Computed values

half-Heusler TiNiSn; B3LYP; elastic constant C33: 219 GPa; elastic constant C44: 67.5 GPa; elastic constant C66: 67.5 GPa
rhodium antimonide RhSb3 (Im-3); vdW-DF2; elastic constant C33: 129 GPa; elastic constant C44: 36.9 GPa; elastic constant C66: 36.9 GPa
Bi4Ge3O12 (I-43d); LDA; elastic constant C33: 133 GPa; elastic constant C44: 43.9 GPa; elastic constant C66: 43.9 GPa; vs experimental value: C44 43.6 GPa (single crystal, 298 K)
MnSiO3 (P21/c); r2SCAN; elastic constant C33: 159 GPa; elastic constant C44: 55.3 GPa; elastic constant C66: 53.4 GPa